With MPB, on r2SCAN with the gap of HSE06, we obtain for RbNa2Ca2Nb5O16 (space group P4/mmm) a short-wavelength limit of anomalous group-velocity dispersion in a waveguide of 685 nm.